Calculated properties

Ti2VO6 [P42/mnm], neutral Ti-on-V antisite, 36-atom cell / HSE03 / theoretical HOMO-LUMO gap: 1.943 eV / total spin moment per cell: 3 Bohr magnetons / largest atomic spin magnetic moment: 0.842 Bohr magnetons
Sc2Cr2CSi2 [C2/m], (100) surface, 8.5 Å film / DFT-PBEsol / magnetic moment: 0.41 μB per atom
Al$_{2}$Co$_{3}$Mg, (110)-oriented slab, approx. thickness 8 Å, In instead of the outermost Al / DFT-PBEsol / mean distance to the closest neighbouring atom: 2.448 angstrom / separation of the outermost nuclei along the surface normal: 7.313 angstrom / nearest-neighbour distance from a substitution site to the rest of the slab: 2.539 angstrom
double perovskite OsCoSr$_{2}$O$_{6}$ [I4/m, #87], neutral Co vacancy, cell size N$_{atoms}$ = 40 / DFT-PBEsol (remark: doubtful) / N(E) within ~0.4 eV of E$_{F}$: 0.597 states/eV per atom / electron spin polarization in an energy window around E$_{F}$: -20.65 % / total spin moment per cell: 7.465 Bohr magnetons / largest atomic spin magnetic moment: 2.558 Bohr magnetons
CoPS [P2$_{1}$/c, #14] / r²SCAN+rVV10 / ΔH$_{f}$: -0.69 eV atom⁻¹
MoZr$_{3}$N$_{6}$ [Cmc2$_{1}$, #36] / PET-OMat-S (machine-learned potential) / bulk elastic modulus: 171 GPa
GdBaO$_{3}$ [R-3c, #167] / DFT (r2SCAN) / volume per atom: 16.7 Å³/atom
MgHg2S3 [Imm2] / DFT (LDA) / electron band mass: 0.06 m0
Ni$_{5}$Pt$_{6}$Co [Cmmm, #65] / DFT (r2SCAN) / ΔH$_{f}$: -0.14 eV atom⁻¹
AgScSrTe$_{2}$Se [Cmc2$_{1}$, #36] / DFT (r2SCAN) / Se–neighbour distance averaged over the 3 closest atoms: 2.723 angstrom
CuPt$_{2}$Hf [Pmmn, #59] / DFT (LDA) / N(E) within ~0.2 eV of E$_{F}$: 0.378 states/eV per atom
LiH$_{2}$AsOF$_{6}$ [Imma, #74], Li-site Mg, 1 out of 4 / hybrid DFT (HSE06) / lattice constant a: 7.687 angstrom / lattice parameter b: 10.56 angstrom / cell parameter along the c axis: 6.329 angstrom / average distance from the impurity site to the 6 nearest atoms: 2.034 angstrom / change in average atomic volume: 1.491 %
Co$_{3}$Si (100) [Pmmn, #59], 7.9 Å thick / WC / WF: 5.00 eV
Nb$_{3}$ON$_{2}$ [P4/mmm, #123] / DFT (r2SCAN) (remark: doubtful: the cell and its end members may not have kept one structure) / mixing energy relative to NbO and NbN in the Pm-3m structure: -95.18 meV atom⁻¹
PdCo$_{3}$ (100) [I4/mmm, #139], 7.2 Å thick / DFT (LDA) / N(E) within ~0.2 eV of E$_{F}$: 1.387 states/eV per atom / electron spin polarization in an energy window around E$_{F}$: -72.83 % / largest atomic spin magnetic moment: 1.886 Bohr magnetons
Sn$_{3}$Cu$_{3}$ZnSiP$_{8}$ [C2, #5] / hybrid DFT (HSE06) (remark: doubtful: it includes the strain energy of another functional's geometry) / mixing energy relative to Zn$_{4}$Sn$_{3}$SiP$_{8}$ and Cu$_{4}$Sn$_{3}$SiP$_{8}$ in the C2 structure: 17.44 meV atom⁻¹
Zn$_{3}$Sr$_{2}$O$_{5}$, (010)-oriented slab, around 8 Å in thickness, indices relative to the ordered structure's axes / DFT-PBEsol / valence band maximum below the vacuum level: 4.44 eV
PtPd2Te3Se3 [P3m1] / HLE17 / N(E) within ~0.4 eV of E$_{F}$: 0.449 states/eV per atom
BiInMg$_{2}$ [Pmmn, #59] / DFT (r2SCAN) (remark: doubtful: the cells may differ in a second way, such as a distortion that only some of them made, so their differences needn't come from the stated change) / lattice constant a: 5.306 angstrom / lattice parameter b: 7.152 angstrom / cell parameter along the c axis: 5.302 angstrom
ZnFe$_{4}$Ta [F-43m, #216], Ta-site Sc, 1 out of 4 / DFT (LDA) / substitutional energy: -0.08 eV
CrTiZr$_{4}$N$_{6}$ [P3m1, #156], N-site C (site 3 of 6), 1 out of 24 / DFT-PBEsol / lattice constant a: 3.161 angstrom / cell parameter along the c axis: 15.01 angstrom / average distance from the impurity site to the 6 nearest atoms: 2.257 angstrom / change in average atomic volume: 0.355 %
B2 MnPd [Pm-3m], Pt substituting for Pd, 1 in 16 / BLYP / N(E) within ~0.4 eV of E$_{F}$: 0.679 states/eV per atom / total spin moment per cell: 0.000 Bohr magnetons / largest atomic spin magnetic moment: 3.701 Bohr magnetons
AlRbS$_{2}$ (110) [Ama2, #40], 13.1 Å thick / HSE12+SOC / theoretical lowest direct bandgap: 4.021 eV
Ta$_{2}$CN [Cmc2$_{1}$, #36] / DFT-PBEsol / ΔH$_{f}$: -0.83 eV atom⁻¹
Co$_{10}$MoCrW$_{2}$Ti$_{2}$ [Imm2, #44] / SevenNet-l3i5 (machine-learned potential) / Hill shear modulus: 48.23 GPa / Young's modulus E in the Hill approximation: 135.0 GPa / ω$_{max}$(Γ) of the simulation cell: 287.3 cm-1 / mixing energy relative to TiWMoCo$_{5}$ and TiWCrCo$_{5}$ in the Amm2 structure: 1.184 meV atom⁻¹ / VRH Poisson's ratio: 0.399 / polycrystalline longitudinal elastic wave velocity v$_{l}$: 5.267 km s⁻¹
FeNi$_{3}$ (0001) [P6$_{3}$/mmc, #194], 4.0 Å thick / r²SCAN+rVV10 / N(E) within ~0.2 eV of E$_{F}$: 0.856 states/eV per atom / electron spin polarization in an energy window around E$_{F}$: -61.00 % / largest atomic spin magnetic moment: 3.244 Bohr magnetons
Sn$_{2}$In$_{3}$RhLa$_{3}$ [P-62m, #189] / DFT (r2SCAN) / volume per atom: 26.9 Å³/atom
Zn5Se4Te [Cm], Fe substituting for Zn (next to 3 Se and 1 Te), 1 in 15 / r²SCAN+rVV10 / total spin moment per cell: 4 Bohr magnetons / largest atomic spin magnetic moment: 3.409 Bohr magnetons
Cu$_{3}$LaP$_{2}$ (100) [C2/m, #12], 13.2 Å thick / DFT-PBEsol / surface energy γ: 1.56 J/m2
PdSrTe [P6$_{3}$/mmc, #194], Te-site S, 1 out of 18 / DFT (r2SCAN) / substitutional energy: -0.06 eV
Mg$_{2}$OS [Pmmn, #59] / DFT (LDA) / theoretical widest band gap in the vicinity of the Fermi level: 2.986 eV / theoretical HOMO-LUMO gap: 2.986 eV
LaRuCo2 [R3m], (11-20) surface, 8.3 Å film / DFT (r2SCAN) / WF: 3.57 eV